{"compound": "tetragonal BaO₆RuSnSr", "space_group": "I4̄, No. 82", "method": "SevenNet-0 (machine-learned potential)", "Γ-point frequency of the computational cell's topmost phonon branch [cm^-1]": 691.0}
{"compound": "cubic Al₃N₄Sc", "space_group": "Pm3̄m, No. 221", "method": "DFT-PBEsol", "Γ-point frequency of the computational cell's topmost phonon branch [cm^-1]": 701.5, "ScN–AlN mixing energy (Fm3̄m endmembers as reference) [meV/atom]": 159.7}
{"compound": "tetragonal Mo₂O₁₂TeW", "space_group": "I4mm, No. 107", "method": "DFT-PBE", "Γ-point frequency of the computational cell's topmost phonon branch [cm^-1]": 1013}
{"compound": "monoclinic CoNi₄Pt₂RuSi₈", "space_group": "Cm, No. 8", "method": "PET-OMat-S (machine-learned potential)", "Γ-point frequency of the computational cell's topmost phonon branch [cm^-1]": 430.3, "CoPtNi₂Si₄–RuPtNi₂Si₄ mixing energy (Pm endmembers as reference) [meV/atom]": 5.824}
{"compound": "orthorhombic AlMg", "space_group": "Pmma, No. 51", "method": "DFT (LDA)", "remark": "doubtful", "Γ-point frequency of the computational cell's topmost phonon branch [cm^-1]": 320.5}
{"compound": "rhombohedral CdO₆Ti₂Zn", "space_group": "R3, No. 146", "method": "DFT-PBE", "Γ-point frequency of the computational cell's topmost phonon branch [cm^-1]": 682.4}
{"compound": "tetragonal GeSi₃", "space_group": "P4̄m2, No. 115", "method": "PET-OMat-S (machine-learned potential)", "Γ-point frequency of the computational cell's topmost phonon branch [cm^-1]": 480.5, "ΔH_mix from the Fd3̄m end members Si and Ge [meV/atom]": 15.12}
{"compound": "tetragonal O₂SSeTh₂", "space_group": "P4mm, No. 99", "method": "DFT-r2SCAN", "Γ-point frequency of the computational cell's topmost phonon branch [cm^-1]": 506.2, "ThOSe–ThOS mixing energy (P4/nmm endmembers as reference) [meV/atom]": 10.11}
{"compound": "orthorhombic GeO₁₆Si₃Sn₄", "space_group": "Pmm2, No. 25", "method": "rigid-ion Morse (force field)", "Γ-point frequency of the computational cell's topmost phonon branch [cm^-1]": 983.7}
{"compound": "tetragonal CdIn₃Pt₂Zn₂", "space_group": "I4mm, No. 107", "method": "PET-MAD-S 1.6 (machine-learned potential)", "Γ-point frequency of the computational cell's topmost phonon branch [cm^-1]": 221.1, "PtCd₂Zn–PtIn₂Zn mixing energy (P4/mmm endmembers as reference) [meV/atom]": -23.78}
{"compound": "K6SO5", "space_group": "P31m", "method": "DFT-PBE", "Γ-point frequency of the computational cell's topmost phonon branch [cm^-1]": 763.5}
{"compound": "LiSbSe2", "space_group": "P21/m", "method": "DFT-PBE", "Γ-point frequency of the computational cell's topmost phonon branch [cm^-1]": 218.6}
{"compound": "ilmenite-type zinc metagermanate", "method": "DFT-PBE", "Γ-point frequency of the computational cell's topmost phonon branch [cm^-1]": 651.6}
{"compound": "trigonal AlLu₂O₉Y₃", "space_group": "P31m, No. 157", "method": "MACE-MPA-0 (machine-learned potential)", "Γ-point frequency of the computational cell's topmost phonon branch [cm^-1]": 682.6}
{"compound": "NaBiSO", "space_group": "I41md", "method": "MACE-MPA-0 (machine-learned potential)", "Γ-point frequency of the computational cell's topmost phonon branch [cm^-1]": 376.3}
{"compound": "monoclinic S₂Sb₂Te", "space_group": "C2/m, No. 12", "method": "PBE+D3(BJ)", "Γ-point frequency of the computational cell's topmost phonon branch [cm^-1]": 255.6}